{"formula": "Sr₂Pd₃AlSi₄", "sg": "No. 115", "case": "point defect Si_{Pd}[0] (5-fold site), 30-atom cell", "xc": "r²SCAN", "mean outward relaxation of the nearest neighbours around the defect [Å]": -0.049, "maximum host-atom displacement [Å]": 0.152}
{"formula": "Gd2ZnO4", "sg": "C2/m", "case": "neutral Gd vacancy (site 2 of 2), 28-atom cell", "xc": "PBEsol", "mean outward relaxation of the nearest neighbours around the defect [Å]": 0.192, "maximum host-atom displacement [Å]": 0.554}
{"formula": "Sr₂Ag₃In₄Sn", "sg": "No. 115", "case": "point defect Sr_{In}[0] (site 1 of 3), 30-atom cell", "xc": "r²SCAN", "mean outward relaxation of the nearest neighbours around the defect [Å]": 0.184, "maximum host-atom displacement [Å]": 0.195}
{"formula": "InGa2N2As", "sg": "P3m1", "case": "neutral As vacancy, 24-atom cell", "xc": "r²SCAN", "mean outward relaxation of the nearest neighbours around the defect [Å]": -0.187, "maximum host-atom displacement [Å]": 0.268}
{"formula": "Co4NiSi5", "sg": "P4/m", "case": "neutral Ni-on-Co antisite, 30-atom cell", "xc": "r²SCAN", "remark": "doubtful: the cell may not be fully relaxed", "mean outward relaxation of the nearest neighbours around the defect [Å]": 0.020, "maximum host-atom displacement [Å]": 0.154}
{"formula": "LaCo₂SiP", "sg": "No. 107", "case": "point defect V_{P}[0], 25-atom cell", "xc": "r²SCAN", "mean outward relaxation of the nearest neighbours around the defect [Å]": 0.225, "maximum host-atom displacement [Å]": 0.225}
{"formula": "ordered InP₀.₃₇₅Sb₀.₆₂₅", "sg": "No. 160", "case": "point defect V_{In}[0] (site 8 of 8), 48-atom cell", "xc": "r²SCAN", "mean outward relaxation of the nearest neighbours around the defect [Å]": -0.684, "maximum host-atom displacement [Å]": 2.484}
{"formula": "Si₄C₃Ge", "sg": "No. 6", "case": "point defect V_{Ge}[0] (site 2 of 2), 32-atom cell", "xc": "r²SCAN", "mean outward relaxation of the nearest neighbours around the defect [Å]": -0.258, "maximum host-atom displacement [Å]": 0.429}
{"formula": "Ta₁₃W₃", "sg": "No. 38", "case": "point defect V_{Ta}[0] (site 2 of 7), 32-atom cell", "xc": "r²SCAN", "remark": "doubtful: a label or description may not fit the structure that was computed", "mean outward relaxation of the nearest neighbours around the defect [Å]": -0.045}
{"formula": "Au₃Ag₂In", "sg": "No. 187", "case": "point defect In_{Ag}[0], 24-atom cell", "xc": "r²SCAN", "mean outward relaxation of the nearest neighbours around the defect [Å]": 0.033, "maximum host-atom displacement [Å]": 0.074}
{"formula": "Rb₂As₃", "sg": "No. 69", "case": "point defect V_{Rb}[0] (8-fold site), 30-atom cell", "xc": "r²SCAN", "mean outward relaxation of the nearest neighbours around the defect [Å]": 0.052, "maximum host-atom displacement [Å]": 0.207}
{"formula": "Pb₆SSe₂Te₃", "sg": "No. 156", "case": "point defect V_{Pb}[0] (site 4 of 6), 36-atom cell", "xc": "r²SCAN", "mean outward relaxation of the nearest neighbours around the defect [Å]": -0.005, "maximum host-atom displacement [Å]": 0.138}
{"formula": "Mg₂Pt₉Sn", "sg": "No. 123", "case": "point defect V_{Pt}[0] (site 1 of 4), 24-atom cell", "xc": "r²SCAN", "mean outward relaxation of the nearest neighbours around the defect [Å]": -0.030, "maximum host-atom displacement [Å]": 0.050}
{"formula": "Sn₂Ge₂STe₃", "sg": "No. 160", "case": "point defect V_{Sn}[0] (3-fold site), 32-atom cell", "xc": "r²SCAN", "mean outward relaxation of the nearest neighbours around the defect [Å]": 0.333, "maximum host-atom displacement [Å]": 0.499}
{"formula": "Zr₈C₄N₃O", "sg": "No. 166", "case": "point defect V_{C}[0] (site 2 of 2), 32-atom cell", "xc": "r²SCAN", "mean outward relaxation of the nearest neighbours around the defect [Å]": 0.063, "maximum host-atom displacement [Å]": 0.067}
{"formula": "Pb₇S₃Se₄", "sg": "No. 12", "case": "point defect S_{Se}[0] (site 2 of 2), 42-atom cell", "xc": "HSE06", "mean outward relaxation of the nearest neighbours around the defect [Å]": -0.059, "maximum host-atom displacement [Å]": 0.060}